Q: What does TASK give for a Ga vacancy near the interface of SiO2 on GaN(1-100) (6.2 Å into the GaN from interface 2, at a site bonded to 4 N) (remark: one site in one model; one charge is only metastable; the defect moves or rebonds away from this site; the same calculation in HSE06 missed its lab check)?
A: The (+2/0) charge transition level above the VBM of GaN is -0.12 eV.

Q: What does DFT-HSE06 give for a Si dangling bond (backed by three N) with P in place of the Si near the interface of Si3N4 on the polar faces of GaN (5.1 Å into the amorphous Si3N4 from interface 2, the N face, (000-1), of GaN against Si3N4) (remark: one site in one model; a metastable level; the glass itself may hold the carrier; this method missed its lab check)?
A: The (+1/0) charge transition level above the VBM of GaN is 0.92 eV.